Computed values

Crystal, Space group, System, Method, Atomic volume [Å^3/atom]
HfSn2S5Se, Cm, -, r2SCAN+rVV10, 23.5
gamma′-Pt3Al, -, -2% equibiaxial strain in (111), MEAM (force field), 14.2